Calculations on BePd2 (I4/mmm) with r2SCAN yield a palladium 4d occupation number per atom of 9.3 and a centre of gravity of the occupied Pd 4d states with respect to the Fermi energy of -3.03 eV.